First-principles data

rev-vdW-DF2 gives h-BN (space group P63/mmc, hexagonal) (-1.5% axial strain in the [1-100] direction) a mean transverse normal strain of 0.137 %.

r2SCAN meta-GGA gives HfCaAsBr (space group Pmm2, orthorhombic) a calculated bandgap energy of 0.0 eV.

GFN1-xTB (tight binding) gives SnGeSi10 (space group Cm, monoclinic) ((001)-plane biaxial strain: -1.2%) a strain-induced change in total energy of 3.391 meV/atom and an average in-plane normal stress (+ tensile, − compressive) of -1.989 GPa.

HSE06@PBE gives In2ClI (space group Amm2, orthorhombic) (+0.75% axial strain in the [010] direction) a calculated bandgap energy of 1.3 eV.

PBE+U predicts that Rb2FeZnF6 (space group R3m) has a max. atomic spin moment m_s of 3.780 μB.

DFT (PBEsol) gives Al3Ga4ScN8 (space group Pm, monoclinic) an atomic volume of 11 Å3/atom.

SevenNet-0 (machine-learned potential) predicts that Mo4W2TaTi (space group R-3m, rhombohedral) has a shear modulus (VRH average) of 46.90 GPa, an aggregate Young's modulus Y (VRH) of 132.4 GPa, a C11 of 307.4 GPa, a C12 of 216.8 GPa, a C13 of 216.2 GPa and a C33 of 322.2 GPa.

MACE-MPA-0 (machine-learned potential) gives GaAlS3 (space group Cm) an atomic volume of 20 Å3/atom.

r2SCAN meta-GGA gives Zr2LaCsO6 (space group Amm2, orthorhombic) (uniaxial ε_[010] = -3%, ε_⊥ = 0) a calculated bandgap energy of 3.6 eV.

PET-OMat-S (machine-learned potential) gives Hf2GeNbO8 (space group Amm2, orthorhombic) (remark: without LO-TO splitting) a highest-frequency Γ mode without LO–TO splitting of 725 cm^-1.

SevenNet-0 (machine-learned potential) gives LuAlMgO4 (space group I4mm, tetragonal) a lowest q = 0 optical phonon frequency ν_opt (minus sign if imaginary) of -332.5 cm^-1.

DFT (PBE) gives fcc In a DOS near E_F (about ±0.2 eV) of 0.450 states/eV per atom, a Fermi velocity averaged over the Fermi surface of 14.72 10⁵ m/s, a C11 of 33.41 GPa, a C12 of 33.24 GPa and a C44 of 7.65 GPa.

DFT (PBE) predicts that BaGe (space group P63/mmc) (started as wurtzite) has an enthalpy of formation of 0.2 eV/atom.

DFT-LDA gives alpha-Si3N4 (space group P31c, trigonal) ((11-20)-plane biaxial strain: +1%) a hole effective mass (harmonic mean over directions) of 1.460 m_0.

r2SCAN meta-GGA predicts that LiSbSe2 (space group Cm, monoclinic) (remark: without LO-TO splitting) has a highest-frequency Γ mode without LO–TO splitting of 233 cm^-1.

rSCAN gives BeSiN2 (space group P-6m2, hexagonal) a calculated bandgap energy of 0.0 eV.

DFT (PBEsol) gives PbCs2Se3 (space group C2/m, monoclinic) (1.5 GPa) an atomic volume of 35 Å3/atom.

DFT (PBEsol) predicts that SrBaF4 (space group P4/nmm, tetragonal) has a lowest q = 0 optical phonon frequency ν_opt (minus sign if imaginary) of 64.21 cm^-1, an average electronic part of the relative permittivity of 2.357, an orientationally averaged refractive index in the long-wavelength limit of 1.535 and an extraordinary minus ordinary refractive index of 0.002.

When Y2O3 (Ia-3) is measured, the band gap is 5.5 eV. SCAN predicts that hexagonal Y2O3 (space group P-3m1, trigonal) has a calculated minimum vertical band gap of 5.287 eV.

r2SCAN meta-GGA predicts that FeMnTa2 (space group P4/mmm, tetragonal) has a calculated bandgap energy of 0.0 eV.

DFT-LDA gives CoTiSi (space group Pnma, orthorhombic) an atomic volume of 12 Å3/atom.

SevenNet-0 (machine-learned potential) gives GeHf5N8 (space group Pm, monoclinic) an enthalpy of formation of -1.3 eV/atom.

In the lab, Cu3Mn4YO12 (Im-3) shows a saturation moment per atom of 0.47 μB (distorted perovskite, NaMn7O12 type, 4.2 K, magnetisation isotherms). PBE+U predicts that Cu3Mn4YO12 (space group Im-3, cubic) has a magnetic moment of 0.8 μB/atom.

PBE+SOC gives Rb2K2PCl (space group R-3m) (remark: doubtful) a DOS near E_F (about ±0.2 eV) of 0.183 states/eV per atom.

DFT (PBEsol) gives Mg (space group C2/m, monoclinic) (remark: doubtful) a DOS near E_F (about ±0.2 eV) of 0.446 states/eV per atom and a Fermi velocity averaged over the Fermi surface of 8.948 10⁵ m/s.

PBE+D3(BJ) predicts that LuYCl6 (space group C2, monoclinic) (-0.5% axial strain in the [100] direction) has a cell parameter a of 6.735 Å, a lattice parameter b of 11.71 Å, a c-axis lattice parameter of 6.375 Å, a mass density of 3.360 g/cc, a ⟨d_NN⟩ of 2.600 Å and a distance from chlorine to the closest atom in its first coordination shell of 2.592 Å.

DFT (PBEsol) gives SnCsBr2I (space group Amm2, orthorhombic) (-2% axial strain in the [001] direction) an atomic volume of 41 Å3/atom.

PET-OMAD-S (machine-learned potential) predicts that B1 PbS (+3% axial strain in the [110] direction) has a strain-induced change in total energy of 3.128 meV/atom and a σ_uniaxial (tensile > 0) of 1.327 GPa.

DFT-LDA gives Hg3Mg3BeSe7 (space group R3m, rhombohedral) (constrained to the BeMg3Hg3S7 lattice) a ⟨d_NN⟩ of 2.380 Å and a first-shell ⟨d⟩ at the Se site of 2.435 Å.

DFT (PBEsol) gives Al4In2PAs5 (space group Cm, monoclinic) a hole effective mass (harmonic mean over directions) of 0.220 m_0.

HSE06@PBE gives Zn4S3Se (space group P3m1) a calculated minimum vertical band gap of 2.743 eV.

DFT (PBEsol) gives NiCrSe2 (space group P-3m1, trigonal) (uniaxial ε_[1-100] = +1.6%, ε_⊥ = 0) a magnetic moment of 0.6 μB/atom.